DFT results

| compound | symmetry | theory | result |
|---|---|---|---|
| Ba6Ni2In | Immm | r2SCAN meta-GGA | net moment 0.18 μB per atom |
| cerium yttrium nickel silicide (Ce<sub>2</sub>YNi<sub>2</sub>Si<sub>2</sub>) | R-3m, No. 166 | r2SCAN meta-GGA | width of hyperbolic range 0.00 eV; mean interband ε2 from 800 to 2500 nm 41 |
| scandium iron silicide (ScFe<sub>6</sub>Si<sub>6</sub>) | P6/mmm, No. 191 | r2SCAN meta-GGA | energy of formation -0.38 eV per atom |
| NaLi2SbCl8 | P-1 | HSE06 hybrid DFT | theoretical least direct gap 2.48 eV; theoretical band gap with spin-orbit coupling 2.42 eV; theoretical least direct gap with spin-orbit coupling 2.47 eV |
| potassium platinum arsenide (K<sub>6</sub>PtAs<sub>2</sub>) | R-3m, No. 166 | HSE06 hybrid DFT | theoretical least direct gap 0.40 eV; theoretical band gap with spin-orbit coupling 0.28 eV; theoretical least direct gap with spin-orbit coupling 0.28 eV |
| Ir-Sn compound Ir<sub>2</sub>Sn<sub>3</sub> | P6<sub>3</sub>/mmc, No. 194 | r2SCAN meta-GGA | nearest neighbours (Ir–Sn) 2.66 Å |
| barium bismuth oxide (Ba<sub>3</sub>BiO<sub>6</sub>) | R-3, No. 148 | r2SCAN meta-GGA | energy of formation -2.12 eV per atom |
| Ca2(BO3)Cl | P21/c | HSE06 hybrid DFT | theoretical least direct gap 6.47 eV; theoretical band gap with spin-orbit coupling 6.33 eV |
| Y<sub>2</sub>ZrRhPt<sub>2</sub>Zn<sub>3</sub> | Amm2, No. 38 | r2SCAN meta-GGA | plasma frequency 3.48 eV; rms Fermi velocity 3.79 ×10⁵ m/s; resistivity times mean free path 17.0 ×10⁻¹⁶ Ω m²; lowest plasma frequency 2.72 eV; highest plasma frequency 4.54 eV; resistivity times mean free path along best axis 9.77 ×10⁻¹⁶ Ω m² |
| Ba-Sr-In compound BaSr<sub>2</sub>In<sub>4</sub> | Immm, No. 71 | r2SCAN meta-GGA | width of hyperbolic range 0.34 eV; mean interband ε2 from 800 to 2500 nm 17 |
| Sc2MgH2 | I4/mmm | r2SCAN meta-GGA | states at the Fermi level per eV per atom of its element (Sc 3d) 0.65; states at the Fermi level per eV per atom of its element (H 1s) 0.009 |
| K5CmMo4O16 | P2/m | r2SCAN shifted to the HSE06 gap | refractive index at long wavelengths 1.84; electronic permittivity 3.39; refractive index at 589 nm 1.88; birefringence at long wavelengths 0.030; birefringence at 589 nm 0.031; Abbe number 35 |